- the reaction Al(CH3CH(CH2)CH3)3* + TiF4* → Al(CH3CH(CH2)CH3)3F* + TiF3* on Al-terminated Al3Ti(110): harmonic transition-state theory on RPBE//rev-vdW-DF2 (remark: the saddle is only one stage's, and another may be higher; DFT didn't follow the whole path) common logarithm of the rate constant of the forward reaction in s⁻¹ per site, at 200 °C and unit coverages 1.2, common logarithm of the rate constant of the forward reaction in s⁻¹ per site, at 300 °C and unit coverages 3.3, common logarithm of the rate constant of the forward reaction in s⁻¹ per site, at 400 °C and unit coverages 4.8, log10 of the reverse reaction rate per site in s⁻¹ at unit coverages and 300 °C 3.0